{"compound": "AgLaTe2", "space_group": "P2/m", "method": "r²SCAN+rVV10", "electron density of states mass [m_e]": 0.44, "effective density of conduction states at 300 K [per cm³]": 7.3e+18, "distance to the next conduction band [eV]": 0.51, "hole mass [m_e]": 0.87, "hole density of states mass [m_e]": 1.5, "effective density of valence states at 300 K [per cm³]": 4.6e+19}